Computed values

Calculations on Ru6Si4SrZr (P6/mmm) with revTPSS (remark: doubtful: it includes the strain energy of another functional's geometry) yield a heat of formation of -0.5 eV atom⁻¹. Calculations on Co2FePt3 (Pmmm) with PBE yield a heat of formation of -0.1 eV atom⁻¹. Calculations on B7N8Sb (Pmm2) with LDA yield a heat of formation of -0.6 eV atom⁻¹. Calculations on Ag3Bi2S6Sb (P-3m1) with r²SCAN yield a heat of formation of -0.3 eV atom⁻¹. With MACE-MPA-0 (machine-learned potential), we obtain for Cs2CuBiCl6 (P4/mmm) a heat of formation of -1.4 eV atom⁻¹. Calculations on HfO5W (Pm) with PBE (remark: doubtful: it includes the strain energy of another functional's geometry) yield a heat of formation of -2.6 eV atom⁻¹. Calculations on ZrSiO4 (zirconium orthosilicate) (F-43m) with PBEsol yield a heat of formation of -3.0 eV atom⁻¹. Measurements on ZrSiO4 (zircon, I41/amd) find a formation enthalpy of -2035.5 kJ/mol (298 K, drop solution calorimetry). With PBE+U, we obtain for Ag2CoNa3O4 (Pmn2_1) a heat of formation of -1.1 eV atom⁻¹. With PBE, we obtain for C2SiTa (P3m1) (P3m1 order with 38% unlike pairs) a heat of formation of 0.0 eV atom⁻¹. With PBE, we obtain for NbO6RuSr2 (I4/m) a heat of formation of -2.5 eV atom⁻¹. Calculations on C2Ge2Si3Sn (P3m1) with PBEsol (remark: doubtful: it includes the strain energy of another functional's geometry) yield a heat of formation of 0.2 eV atom⁻¹. With PBE, we obtain for CuF4Ni (Cmmm) (remark: doubtful) a heat of formation of -1.6 eV atom⁻¹. With LDA, we obtain for a freestanding sheet of As2Cl2VZr a heat of formation of -0.8 eV atom⁻¹. Calculations on Hg2Zn2SeTe3 (R3m) with r²SCAN (remark: doubtful: it includes the strain energy of another functional's geometry) yield a heat of formation of -0.4 eV atom⁻¹. With PBE, we obtain for SnGeSiSe6 (P2) a heat of formation of -0.1 eV atom⁻¹. With PBEsol, we obtain for LaO6Pb2Ta (R-3) (R-3 order with 64% unlike pairs) a heat of formation of -2.3 eV atom⁻¹. With LAK, we obtain for Co2NiPt (Pmmm) (remark: doubtful: it includes the strain energy of another functional's geometry) a heat of formation of -0.1 eV atom⁻¹. With SevenNet-l3i5 (machine-learned potential), we obtain for Co3Si4W (R3) a heat of formation of -0.5 eV atom⁻¹. With revPBE, we obtain for Hf3O8Zr (P-4m2) (remark: doubtful: it includes the strain energy of another functional's geometry) a heat of formation of -3.2 eV atom⁻¹. Calculations on BCoPd (Ima2) with BLYP yield a heat of formation of 0.1 eV atom⁻¹. With PBEsol, we obtain for AlC2GaHf4 (P-6m2) a heat of formation of -0.8 eV atom⁻¹. Calculations on L12 Pd3Sn (Pm-3m) with PBE yield a heat of formation of -0.5 eV atom⁻¹. Calculations on CMnMoS (P-6m2) with PBE yield a heat of formation of -0.2 eV atom⁻¹. With MACE-MPA-0 (machine-learned potential), we obtain for Al4CuIr (P4/mmm) a heat of formation of -0.4 eV atom⁻¹. Calculations on CdO4Pb3 (P4mm) with PBE+D3(BJ) yield a heat of formation of -1.0 eV atom⁻¹. With SCAN, we obtain for PbSe (lead(II) selenide) (Cmcm) (remark: doubtful: it includes the strain energy of another functional's geometry) a heat of formation of -0.5 eV atom⁻¹. Experimentally, PbSe (Fm-3m) has a formation enthalpy of -102.9 kJ/mol (298 K). Calculations on Ga3LuO6 (Cm) with PBEsol yield a heat of formation of -2.3 eV atom⁻¹. Calculations on MoPtSe4 (P3m1) with PET-MAD-S 1.6 (machine-learned potential) (remark: doubtful: it includes the strain energy of another functional's geometry) yield a heat of formation of -0.4 eV atom⁻¹. With PBE, we obtain for zinc-blende ZnS a heat of formation of -0.8 eV atom⁻¹. Experimentally, it has a formation enthalpy of -205.98 kJ/mol, or -1.0674 eV/atom (sphalerite, 298.15 K). With MACE-MPA-0 (machine-learned potential), we obtain for CaZnCo2Al8 (Cmmm) a heat of formation of -0.3 eV atom⁻¹. Calculations on GeO2Sn (P4mm) with LAK (remark: doubtful: it includes the strain energy of another functional's geometry) yield a heat of formation of -1.3 eV atom⁻¹. With PET-OMat-S (machine-learned potential), we obtain for Pd2IrNiGe2 (P-6m2) a heat of formation of -0.3 eV atom⁻¹.